First-principles data

HSE predicts that the Si-Fe pair (Si_Ga–Fe_Ga) in GaN (lowest formation energy configuration for each q) (remark: not checked against measurements) has a change in formation energy at a hydrostatic volume change of -1.5% (charge +1, Fermi level at the valence band top) of -80 meV, a change in formation energy at a hydrostatic volume change of +1.5% (charge +1, Fermi level at the valence band top) of 78 meV, a change in formation energy at -2% biaxial strain in the (001) plane (charge +1, Fermi level at the valence band top) of -86 meV, a change in formation energy at +2% biaxial strain in the (001) plane (charge +1, Fermi level at the valence band top) of 205 meV, a change in formation energy at -1% strain under uniaxial stress along [100] in the most favourable orientation (charge +1, Fermi level at the valence band top) of 19 meV and a change in formation energy at +1% strain under uniaxial stress along [100] in the most favourable orientation (charge +1, Fermi level at the valence band top) of 41 meV.